## HgLa₄Te₃ (#221)
r²SCAN results
logarithmic average phonon frequency ω_log in r2SCAN: 10.0 meV
λ_ep⟨(ħω)²⟩ with the r²SCAN functional: 34 meV²

## InSb₂Te₄ (#166)
r²SCAN results
logarithmic average phonon frequency ω_log in r2SCAN: 5.9 meV
London magnetic penetration depth of the defect-free crystal from r2SCAN: 118 nm
ξ_clean (r²SCAN): 37 nm
relative width of the superconducting gap distribution on the Fermi surface (r2SCAN functional): 18 %
λ_ep⟨(ħω)²⟩ with the r²SCAN functional: 67 meV²

## Ti₆C₅ (#12)
r²SCAN results
logarithmic average phonon frequency ω_log in r2SCAN: 49.2 meV
λ_ep⟨(ħω)²⟩ with the r²SCAN functional: 749 meV²

## Sc4Ga3Ge (Imm2)
r²SCAN results
logarithmic average phonon frequency ω_log in r2SCAN: 18.8 meV
London magnetic penetration depth of the defect-free crystal from r2SCAN: 87 nm
ξ_clean (r²SCAN): 567 nm
λ_ep⟨(ħω)²⟩ with the r²SCAN functional: 188 meV²

## ZnLa₂Sb₄ (#115)
r²SCAN results
logarithmic average phonon frequency ω_log in r2SCAN: 10.1 meV
London magnetic penetration depth of the defect-free crystal from r2SCAN: 52 nm
ξ_clean (r²SCAN): 5764 nm
relative width of the superconducting gap distribution on the Fermi surface (r2SCAN functional): 245 %
λ_ep⟨(ħω)²⟩ with the r²SCAN functional: 53 meV²

## OsTm₃ (#62)
r²SCAN results
logarithmic average phonon frequency ω_log in r2SCAN: 8.8 meV
London magnetic penetration depth of the defect-free crystal from r2SCAN: 113 nm
ξ_clean (r²SCAN): 1510 nm
λ_ep⟨(ħω)²⟩ with the r²SCAN functional: 43 meV²

## ScY₂Ge₂ (#127)
r²SCAN results
logarithmic average phonon frequency ω_log in r2SCAN: 15.3 meV
London magnetic penetration depth of the defect-free crystal from r2SCAN: 87 nm
ξ_clean (r²SCAN): 97 nm
relative width of the superconducting gap distribution on the Fermi surface (r2SCAN functional): 118 %
λ_ep⟨(ħω)²⟩ with the r²SCAN functional: 185 meV²

## Tc₂LaGe₂ (#12)
r²SCAN results
logarithmic average phonon frequency ω_log in r2SCAN: 18.1 meV
London magnetic penetration depth of the defect-free crystal from r2SCAN: 103 nm
ξ_clean (r²SCAN): 402 nm
λ_ep⟨(ħω)²⟩ with the r²SCAN functional: 213 meV²